First-principles data

Q: What does r2SCAN give for interstitial Cr (Cr$_{i}$) in rhombohedral YOF (space group R-3m, No. 166) (remark: may be far off, from a poor partition)?
A: The Bader charge of the Cr atom (defect charge +5) is 2.06 e, the Bader charge of the Cr atom (defect charge +4) is 1.94 e, the Bader charge of the Cr atom (defect charge +3) is 1.69 e, the Bader charge of the Cr atom (defect charge +2) is 1.46 e, the Bader charge of the Cr atom (defect charge +1) is 0.99 e and the Bader charge of the Cr atom (defect charge 0) is 0.71 e.

Task: estimate the r2SCAN+rVV10 result for interstitial Cr (Cr$_{i}$) in ordered Ga$_{0.5}$Al$_{0.5}$Sb (space group P-4m2, No. 115) (chemically ordered alloy).
Answer: Bader charge of the Cr atom (defect charge +1) 0.68 e

Task: estimate the r2SCAN result for interstitial Cr (Cr$_{i}$) in bromellite (BeO) (remark: may be far off, from a poor partition).
Answer: Bader charge of the Cr atom (defect charge -4) -1.55 e

Task: estimate the r2SCAN+rVV10 result for interstitial Cr in Bi3SbTe6 (space group R-3m) (an ordered alloy).
Answer: Bader charge of the Cr atom (defect charge +3) 1.02 e, Bader charge of the Cr atom (defect charge +2) 0.95 e and Bader charge of the Cr atom (defect charge +1) 0.85 e